Simulation summary

Task: estimate the r2SCAN result for the (0001) surface of Zr3WRe5 (R-3m).
Answer: surface energy 2.94 J/m²

Q: What does r2SCAN give for a (10-1)-oriented Y5Bi2InS12 surface (C2/c)?
A: The surface energy is 0.56 J/m².

Task: estimate the r2SCAN+rVV10 result for a (001)-oriented Sr5Bi2Sb2 surface (Cmce).
Answer: surface energy 0.59 J/m²

Task: estimate the r2SCAN result for a (31-1)-oriented Y5Ni10Al2 surface (Cm) (no spin).
Answer: surface energy 1.64 J/m²

Q: What does r2SCAN+rVV10 give for the (001) surface of BiCdO2Cl (P4mm)?
A: The surface energy is 0.65 J/m².

Task: estimate the r2SCAN+rVV10 result for the (11-1) surface of K6Bi2O (C2/c).
Answer: surface energy 0.34 J/m²

Q: What does r2SCAN give for a (100)-oriented Ag3Zn2TaO6 surface (C2/m)?
A: The surface energy is 0.79 J/m².

Task: estimate the r2SCAN result for a (132)-oriented Mg6Rh5Au surface (Cmmm).
Answer: surface energy 1.61 J/m²

Q: What does r2SCAN give for a (110)-oriented MgNb35N18 surface (Cm)?
A: The surface energy is 2.99 J/m².

Task: estimate the r2SCAN+rVV10 result for the (010) surface of Os2Te3Se (P21).
Answer: surface energy 1.32 J/m²

Q: What does r2SCAN give for a (211)-oriented Ti3Cu4Sn4 surface (I-42m) (remark: may be polar)?
A: The surface energy is 1.45 J/m².

Task: estimate the r2SCAN result for a (11-23)-oriented Ir4Cu2Ga9 surface (R3).
Answer: surface energy 1.17 J/m²

Task: estimate the PBEsol result for a (10-12)-oriented CaY3CuAu3Si4 surface (P63/mmc) (remark: perhaps lowered by a distortion).
Answer: surface energy 1.32 J/m²

Task: estimate the r2SCAN result for a (211)-oriented Zn2PI surface (I-42d).
Answer: surface energy 0.51 J/m²

Q: What does r2SCAN give for a (10-1)-oriented La4RhSn4 surface (C2/m)?
A: The surface energy is 0.80 J/m².

Task: estimate the r2SCAN+rVV10 result for the (100) surface of CsHfReN4 (Pna21) (remark: may be polar).
Answer: surface energy 0.89 J/m²

Task: estimate the r2SCAN result for a (010)-oriented Nb3WIr2Pt6 surface (Pmm2).
Answer: surface energy 2.43 J/m²

Q: What does r2SCAN give for a (110)-oriented Zn2OSe surface (I-42d)?
A: The surface energy is 0.57 J/m².

Q: What does r2SCAN give for the (111) surface of Y2Zr2O7 (Fd-3m)?
A: The surface energy is 0.97 J/m².

Q: What does r2SCAN+U+rVV10 give for a (21-31)-oriented Cu(NO3)2 surface (R-3) (remark: may be polar)?
A: The surface energy is 0.39 J/m².

Q: What does r2SCAN give for a (100)-oriented K2Pd6Si surface (Fm-3m)?
A: The surface energy is 0.82 J/m².

Task: estimate the r2SCAN+rVV10 result for a (100)-oriented MgHg2Cd2Se5 surface (I-4m2).
Answer: surface energy 0.43 J/m²

Task: estimate the r2SCAN result for the (10-16) surface of ZrSeS (P-3m1).
Answer: surface energy 0.33 J/m²

Q: What does r2SCAN give for the (201) surface of Na2LiBa4AgTe4F4 (P222)?
A: The surface energy is 0.54 J/m².